optB88-vdW//rev-vdW-DF2 predicts that the splitting of adsorbed COOH into adsorbed CO2 and one hydrogen adatom on the nitrogen-terminated (10-11) plane of epsilon-phase TaN (remark: the same calculation in rev-vdW-DF2 missed its lab check) has an activation barrier from the adsorbed reactant of 0.37 eV.